Computed values

ωB97M-V/C-PCM//B3LYP-D4 run on Si–H bond-breaking reaction of SiGe with HF in aqueous media (cluster model: Si(GeH3)(OH)2–H), 3 further explicit waters, etchant at 1 mol/L, associative path (remark: this method missed its lab check) finished: Gibbs energy of the reactant complex relative to the separated reactants (25 °C) = 24.0 kJ/mol, Gibbs energy of the first transition state relative to the separated reactants (Si-F forms and 2 H transfers, 25 °C) = 62.2 kJ/mol, Gibbs energy of the intermediate relative to the separated reactants (adduct, 25 °C) = 53.5 kJ/mol, Gibbs energy of the second transition state relative to the separated reactants (Si-H breaks and H transfer, 25 °C) = 68.7 kJ/mol, Gibbs energy of the product complex relative to the separated reactants (25 °C) = -94.6 kJ/mol
r2SCAN-D4/SMD//B3LYP-D4 run on aqueous cleavage of the Si-O bond of Si(OH)3-OB(OH)3⁻ (a cluster model of borosilicate glass) by water (helped by H3PO4), 3 further explicit waters, etchant at 1 mol/L, associative path (remark: this method missed its lab check) finished: Gibbs energy of the reactant complex relative to the separated reactants (25 °C) = -31.6 kJ/mol, Gibbs energy of the first transition state relative to the separated reactants (Si-O forms and H transfer, 25 °C) = 36.5 kJ/mol, Gibbs energy of the first intermediate relative to the separated reactants (adduct, 25 °C) = 35.7 kJ/mol, Gibbs energy of the second transition state relative to the separated reactants (2 H transfers, 25 °C) = 40.9 kJ/mol, Gibbs energy of the second intermediate relative to the separated reactants (adduct, 25 °C) = 29.4 kJ/mol, Gibbs energy of the third transition state relative to the separated reactants (Si-O breaks, 25 °C) = 32.1 kJ/mol
DLPNO-CCSD(T)/CBS//B3LYP-D4 plus ωB97M-V/SMD solvation run on acid attack by aqueous H3O⁺ on the silicon nitride model cluster Si(NH2)2F-NHSiH3 with hydrolysis of its Si–N bond, 2 further explicit waters, etchant at 1 mol/L, associative path (remark: this method missed its lab check) finished: Gibbs energy of the reactant complex relative to the separated reactants (25 °C) = -18.2 kJ/mol, Gibbs energy of the first transition state relative to the separated reactants (Si-O forms, 25 °C) = -7.9 kJ/mol, Gibbs energy of the first intermediate relative to the separated reactants (adduct, 25 °C) = -21.8 kJ/mol, Gibbs energy of the second transition state relative to the separated reactants (3 H transfers, 25 °C) = -7.7 kJ/mol, Gibbs energy of the second intermediate relative to the separated reactants (adduct, 25 °C) = -86.1 kJ/mol, Gibbs energy of the third transition state relative to the separated reactants (Si-O forms, 25 °C) = -60.7 kJ/mol
DLPNO-CCSD(T)/CBS//B3LYP-D4 plus ωB97M-V/SMD solvation run on hydrolysis of the Si–N bond in the silicon nitride cluster model Si(NH2)2F-NHSiH3 by water in aqueous solution, 3 further explicit waters, in pure water, associative path (remark: this method missed its lab check) finished: Gibbs energy of the reactant complex relative to the separated reactants (25 °C) = 20.3 kJ/mol, Gibbs energy of the first transition state relative to the separated reactants (Si-O forms, 25 °C) = 47.5 kJ/mol, Gibbs energy of the first intermediate relative to the separated reactants (adduct, 25 °C) = 46.3 kJ/mol, Gibbs energy of the second transition state relative to the separated reactants (3 H transfers, 25 °C) = 74.7 kJ/mol, Gibbs energy of the second intermediate relative to the separated reactants (adduct, 25 °C) = -24.4 kJ/mol, Gibbs energy of the third transition state relative to the separated reactants (H transfer, 25 °C) = 34.1 kJ/mol
r2SCAN-D4/SMD//B3LYP-D4 run on neutral hydrolysis of the SiH2-Si backbond in water on an edge of the H-capped Si10 cage model of Si(100), 3 further explicit waters, in pure water, direct path with no adduct (remark: this method missed its lab check) finished: Gibbs energy of the reactant complex relative to the separated reactants (25 °C) = 20.8 kJ/mol, Gibbs energy of the intermediate relative to the separated reactants (with the bond broken and a new group on the center, 25 °C) = 96.5 kJ/mol, Gibbs energy of the second transition state relative to the separated reactants (2 H transfers, 25 °C) = 85.1 kJ/mol, Gibbs energy of the product complex relative to the separated reactants (25 °C) = -21.9 kJ/mol
r2SCAN-D4/SMD//B3LYP-D4 run on Ga-O bond cleavage by HF in aqueous solution in Ga(OH)2(H2O)-OSn(OH)3 (a cluster model for In, Ga, Zn or Sn oxides such as IGZO or ITO), 3 further explicit waters, etchant at 1 mol/L, a path on which the metal first binds the new group (remark: this method missed its lab check; includes the metal's uptake of water; the metal may hold too few waters; forms with a further bridge, which can be much lower, were left out) finished: Gibbs energy of the reactant complex relative to the separated reactants (25 °C) = -41.7 kJ/mol, Gibbs energy of the first transition state relative to the separated reactants (Ga-F forms and H transfer, 25 °C) = -23.9 kJ/mol, Gibbs energy of the intermediate relative to the separated reactants (with the bond whole and a new group other than water on the metal, 25 °C) = -90.1 kJ/mol, Gibbs energy of the second transition state relative to the separated reactants (Ga-O breaks, 25 °C) = -46.0 kJ/mol, Gibbs energy of the product complex relative to the separated reactants (25 °C) = -57.9 kJ/mol
ωB97M-V/SMD//B3LYP-D4 run on the aqueous oxidation of the Si-H bond of Si(GeH3)3-H (a cluster model of SiGe) by H2O2, 3 further explicit waters, etchant at 1 mol/L, multistep oxidation (remark: this method missed its lab check) finished: Gibbs energy of the reactant complex relative to the separated reactants (25 °C) = 26.8 kJ/mol, Gibbs energy of the intermediate relative to the separated reactants (adduct, 25 °C) = 106.2 kJ/mol, Gibbs energy of the second transition state relative to the separated reactants (H-O forms, Si-H breaks and O-O breaks, 25 °C) = 146.3 kJ/mol, Gibbs energy of the product complex relative to the separated reactants (25 °C) = -383.9 kJ/mol
PBE0-D3(BJ)/SMD//B3LYP-D4 run on the aqueous cleavage of the Ge-Si bond of Ge(SiH3)(OH)2-SiH3 (a cluster model of SiGe) by water (helped by F⁻), 3 further explicit waters, etchant at 1 mol/L, associative path (remark: this method missed its lab check) finished: Gibbs energy of the reactant complex relative to the separated reactants (25 °C) = 13.3 kJ/mol, Gibbs energy of the first transition state relative to the separated reactants (Ge-O forms and 3 H transfers, 25 °C) = 79.0 kJ/mol, Gibbs energy of the first intermediate relative to the separated reactants (adduct, 25 °C) = 74.8 kJ/mol, Gibbs energy of the second transition state relative to the separated reactants (Ge-Si breaks, 25 °C) = 127.9 kJ/mol, Gibbs energy of the second intermediate relative to the separated reactants (with the bond broken and a new group on the center, 25 °C) = 123.9 kJ/mol, Gibbs energy of the product complex relative to the separated reactants (25 °C) = 1.8 kJ/mol